Computed values

crystal & functional & Si-C distance to the leaving ligand in the reactant [Å] & total Wiberg-Mayer bond order to the leaving ligand & relaxed force constant of the bond that breaks [N/m] & Bader charge on the leaving ligand in the reactant [e] & electronic dissociation energy to unrelaxed fragments [kJ/mol] \\
\hline
gas-phase reaction Si(vinyl)4 → Si(vinyl)3 + vinyl & PBE0-D3(BJ) & 1.867 & 0.87 & 291 & -0.71 & 423 \\
gas-phase reaction Si(iPr)(NMe2)3 → Si(NMe2)3 + iPr & PBE0-D3(BJ) & 1.888 & 0.81 & 266 & -0.70 & 396 \\